Computed values

Task: estimate the r2SCAN result for CsSi (I41/acd).
Answer: electron density of states mass 1.1 m_e, effective density of conduction states at 300 K 3e+19 per cm³, distance to the next conduction band 0.00 eV, hole mass 2.3 m_e, hole density of states mass 1.9 m_e and effective density of valence states at 300 K 6.5e+19 per cm³

Q: What does r2SCAN give for AgCO3 (C2/c)?
A: The electron density of states mass is 19 m_e, the effective density of conduction states at 300 K is 2e+21 per cm³, the distance to the next conduction band of its spin is 0.00 eV, the hole mass is 1.6 m_e, the hole density of states mass is 5.4 m_e and the effective density of valence states at 300 K is 3.2e+20 per cm³.

Q: What does r2SCAN+rVV10 give for Tl2PuBr6 (P-31m)?
A: The electron density of states mass is 12 m_e, the effective density of conduction states at 300 K is 9.9e+20 per cm³, the distance to the next conduction band of its spin is 0.20 eV, the hole mass is 0.83 m_e, the hole density of states mass is 0.88 m_e and the effective density of valence states at 300 K is 2.1e+19 per cm³.

Q: What does r2SCAN+rVV10 give for ZnC4N2H4I2 (P21/m)?
A: The electron density of states mass is 4.0 m_e, the effective density of conduction states at 300 K is 2e+20 per cm³, the distance to the next conduction band is 0.20 eV, the hole mass is 2.4 m_e, the hole density of states mass is 6.0 m_e and the effective density of valence states at 300 K is 3.6e+20 per cm³.

Task: estimate the r2SCAN result for Li3InAs2 (Ibam).
Answer: electron density of states mass 0.32 m_e, effective density of conduction states at 300 K 4.6e+18 per cm³, distance to the next conduction band 1.04 eV, hole mass 0.49 m_e, hole density of states mass 1.7 m_e and effective density of valence states at 300 K 5.4e+19 per cm³

Q: What does r2SCAN+rVV10 give for C6H4ClCu2N5 (Cc)?
A: The electron density of states mass is 5.3 m_e, the effective density of conduction states at 300 K is 3e+20 per cm³, the distance to the next conduction band is 0.01 eV, the hole mass is 15 m_e, the hole density of states mass is 14 m_e and the effective density of valence states at 300 K is 1.4e+21 per cm³.

Q: What does r2SCAN+rVV10 give for Sr2LaUS6 (P21/c)?
A: The electron density of states mass is 8.3 m_e, the effective density of conduction states at 300 K is 6e+20 per cm³, the distance to the next conduction band of its spin is 0.00 eV, the hole density of states mass is 27 m_e, the effective density of valence states at 300 K is 3.5e+21 per cm³ and the distance to the next valence band of its spin is 0.00 eV.

Q: What does r2SCAN+rVV10 give for RbLi2PSe4 (I-42m)?
A: The electron density of states mass is 0.57 m_e, the effective density of conduction states at 300 K is 1.1e+19 per cm³, the distance to the next conduction band is 1.92 eV, the hole mass is 1.8 m_e, the hole density of states mass is 2.6 m_e and the effective density of valence states at 300 K is 1e+20 per cm³.

Task: estimate the r2SCAN+rVV10 result for RbCeZnTe3 (Cmcm).
Answer: electron density of states mass 19 m_e, effective density of conduction states at 300 K 2.1e+21 per cm³, distance to the next conduction band of its spin 0.00 eV, hole density of states mass 29 m_e, effective density of valence states at 300 K 3.9e+21 per cm³ and distance to the next valence band of its spin 0.00 eV

Q: What does r2SCAN+U give for GdCrTeO6 (P-31c)?
A: The electron density of states mass is 1.3 m_e, the effective density of conduction states at 300 K is 3.7e+19 per cm³, the distance to the next conduction band of its spin is 0.08 eV, the hole mass is 6.8 m_e, the hole density of states mass is 8.4 m_e and the effective density of valence states at 300 K is 6.2e+20 per cm³.

Task: estimate the r2SCAN result for CrFeRuSi (F-43m).
Answer: electron density of states mass 10 m_e, effective density of conduction states at 300 K 8.4e+20 per cm³, distance to the next conduction band of its spin 0.09 eV, hole mass 0.63 m_e, hole density of states mass 0.78 m_e and effective density of valence states at 300 K 1.7e+19 per cm³

Task: estimate the r2SCAN+rVV10 result for RbLiCdCl4 (P21/m).
Answer: electron density of states mass 0.52 m_e, effective density of conduction states at 300 K 9.4e+18 per cm³, distance to the next conduction band 0.68 eV, hole mass 1.9 m_e, hole density of states mass 3.1 m_e and effective density of valence states at 300 K 1.4e+20 per cm³

Q: What does r2SCAN give for DyHoO2Te (P21/m)?
A: The electron density of states mass is 1.1 m_e, the effective density of conduction states at 300 K is 2.9e+19 per cm³, the distance to the next conduction band is 0.00 eV, the hole mass is 0.57 m_e, the hole density of states mass is 2.1 m_e and the effective density of valence states at 300 K is 7.6e+19 per cm³.

Q: What does r2SCAN give for Y3ScS6 (R-3)?
A: The electron density of states mass is 6.9 m_e, the effective density of conduction states at 300 K is 4.6e+20 per cm³, the distance to the next conduction band is 0.00 eV, the hole mass is 1.2 m_e, the hole density of states mass is 1.9 m_e and the effective density of valence states at 300 K is 6.7e+19 per cm³.

Q: What does r2SCAN give for Hf3O3N2 (Cmcm)?
A: The electron density of states mass is 2.6 m_e, the effective density of conduction states at 300 K is 1.1e+20 per cm³, the distance to the next conduction band is 0.00 eV, the hole mass is 1.2 m_e, the hole density of states mass is 1.5 m_e and the effective density of valence states at 300 K is 4.6e+19 per cm³.

Q: What does r2SCAN give for InSbO4 (P21/c)?
A: The electron density of states mass is 0.24 m_e, the effective density of conduction states at 300 K is 2.9e+18 per cm³, the distance to the next conduction band is 4.80 eV, the hole mass is 1.8 m_e, the hole density of states mass is 1.8 m_e and the effective density of valence states at 300 K is 6e+19 per cm³.